DFT results

A Mn substitutional on Ti in Ti4Co7Ge6 [Im-3m, #229] (1 in 8) was studied in DFT-PBEsol, where its substitution energy E_sub equals 1.71 eV.

Within DFT-PBEsol, P substituting for As in Rb2KAs [P63/mmc] (1 in 8) is found to have a D(E) averaged from about 0.4 eV below to about 0.4 eV above E_F of 0.770 states/eV per atom.

a (110)-oriented Y4ScAu5 surface [P4/mmm, #123] (9.9 Å film) was studied in DFT-r2SCAN, where its E_vac − E_F equals 3.41 eV.

A neutral Ga-on-Pt antisite defect (next to 2 Ga) in Sr4Pt3Ga [Pmm2, #25] (32-atom cell) was studied in r²SCAN+SOC, where its D(E) averaged from about 0.4 eV below to about 0.4 eV above E_F equals 0.434 states/eV per atom.

Within vdW-DF3-opt1, a film, in (11-20) orientation, of SrRh2Zn (about 11 Å thick (on the ordered crystal's own axes)) is found to have an E_vac − E_F of 4.02 eV.

Within SCAN+rVV10, a S substitutional on O (5-fold site) in CaPdO3 [Cmcm, #63] (1 in 30) is found to have a calculated width of the largest electronic gap close to E_F of 1.158 eV and a calculated HOMO-LUMO gap of 1.158 eV.

Within DFT-r2SCAN, Y4Co4InGa [C2, #5] is found to have a bulk elastic modulus of 80 GPa.

A Te substitutional on Bi (next to 3 Al and 1 Ga) in ordered Ga0.5Al0.5Bi [R3m, #160] (1 in 14) was studied in MS2, where its D(E) averaged from about 0.4 eV below to about 0.4 eV above E_F equals 0.133 states/eV per atom.

Within DFT-r2SCAN, VWO5 [P4/n, #85] is found to have a photon energy at which the absorption coefficient reaches 10 μm⁻¹ of 2.698 eV, a reflectance R at λ = 589 nm of 16.94 %, a refractive index at a wavelength of 589 nm of 2.394, a k at 589 nm of 0.097, a refractive index at a wavelength of 193 nm of 1.757 and a k at 193 nm of 1.544.

Within rigid-ion Morse (force field), a (001)-oriented rutile TiO2 surface [P42/mnm, #136] (4.4 Å film) is found to have a surface energy of 2.40 J/m². Experiment gives TiO2 (rutile, P42/mnm) a mean surface energy of 2.2 J/m² (calorimetry).

Li2SrSe2 [P-3m1] was studied in TPSS (remark: doubtful: it includes the strain energy of another functional's geometry), where its formation energy equals -1.68 eV/atom.

Within DFT-HSE06, a (11-20)-oriented CdZn3Se2Te2 surface [R3m, #160] (8.4 Å film) is found to have a calculated band-gap energy of 2.48 eV.

Within DFT-r2SCAN, a Nb substitutional on Cd in chalcopyrite CdSiAs2 (1 in 10) is found to have a total magnetic moment per cell of 1 Bohr magnetons and a maximum spin magnetic moment on a single atom of 0.644 Bohr magnetons.

The (010) surface of InAlSe2 [Cc] (8.7 Å film) was studied in HISS, where its calculated band-gap energy equals 2.83 eV.

Within rev-vdW-DF2, a (010)-oriented Bi3SeS3 surface [P21/m, #11] (9.6 Å film) is found to have a D(E) averaged from about 0.2 eV below to about 0.2 eV above E_F of 0.173 states/eV per atom.

Within DFT-PBEsol, Ta substituting for Sc (14-fold site) in Sc3CoCu2 [P4/mmm] (1 in 12) is found to have an a-axis lattice constant of 3.146 Å, a lattice parameter c of 9.566 Å, an average of the 14 shortest interatomic distances from the doping site of 2.835 Å and a ΔV/V (per-atom volumes) of -0.517 %.